DFT results

- (101) surface of α-cristobalite SiO2 with 4.9 Q³ silanols/nm², band of the O-H stretch of hydrogen-bonded OH bonded to Hf and Si (one mode per cell) at the reacting site before the step O-HfCl3* + H2O2 → O-HfCl2(OOH)* + HCl (earlier: HfCl4 binds at O-H and loses Cl as HCl), 1.6 nm² cell: rev-vdW-DF2 average length of the bonds undergoing the stretching vibration 0.990 angstrom